Simulation summary

Task: estimate the r2SCAN+rVV10 result for Ni3AuSn6(11-20) surface [R-3m, No. 166] (6.4 Å slab).
Answer: γ_surf 1.1 J/m2

Task: estimate the MS-PBEl result for Pd2AuSn4(0001) surface [R-3m, No. 166] (9.2 Å slab) (remark: doubtful: it includes the strain energy of another functional's geometry).
Answer: γ_surf 0.9 J/m2

Q: What does SG4 give for HfGeN2O(010) surface [Cc, No. 9] (9.3 Å slab) (remark: doubtful: it includes the strain energy of another functional's geometry)?
A: The γ_surf is 1.4 J/m2.

Q: What does DFT-PBEsol give for CoPdNi4(11-20) surface [P3m1, No. 156] (3.8 Å slab)?
A: The γ_surf is 2.4 J/m2.

Q: What does PET-MAD-S 1.6+D3(BJ) (machine-learned potential) give for CsAlSe2(110) surface [Ama2, No. 40] (13.8 Å slab)?
A: The γ_surf is 0.5 J/m2.

Task: estimate the PET-OMAD-S (machine-learned potential) result for GaAlBAs3(100) surface [Imm2, No. 44] (11.3 Å slab).
Answer: γ_surf 0.7 J/m2

Task: estimate the DFT (LDA) result for ScRh2Si2(100) surface [I4/mmm, No. 139] (5.9 Å slab).
Answer: γ_surf 2.4 J/m2

Task: estimate the SevenNet-0 (machine-learned potential) result for IrCoCuAl(110) surface [F-43m, No. 216] (6.2 Å slab).
Answer: γ_surf 2.1 J/m2

Q: What does DFT-PBEsol give for ordered ZnS0.4Se0.2Te0.4(010) surface [Cm, No. 8] (6.0 Å slab)?
A: The γ_surf is 0.4 J/m2.

Q: What does DFT-r2SCAN give for the (100) surface of Mg6AuGa [I4/mmm] (4.9 Å film)?
A: The γ_surf is 0.7 J/m2.

Q: What does GAM give for Zr4CoAg(101) surface [P4/mcc, No. 124] (6.2 Å slab) (remark: doubtful: it includes the strain energy of another functional's geometry)?
A: The γ_surf is 1.9 J/m2.

Task: estimate the optB88-vdW result for Fe2CoAl(110) surface [F-43m, No. 216] (8.0 Å slab) (remark: doubtful: it includes the strain energy of another functional's geometry).
Answer: γ_surf 2.5 J/m2